DFT results

With r²SCAN, we obtain for Ca2MgP2 (Pmmn) an energy of formation of -1.18 eV/atom. With r²SCAN, we obtain for ThCoGa4 (Cmcm) an energy of formation of -0.46 eV/atom. Calculations on In₂Au (No. 64) with r²SCAN yield an energy of formation of -0.27 eV/atom. When In2Au (Fm-3m) is measured, the formation enthalpy is -18 kcal/mol, or -0.26 eV/atom (298.15 K). Calculations on Zr₃Sc₂Si₄ (No. 14) with r²SCAN yield an energy of formation of -0.86 eV/atom.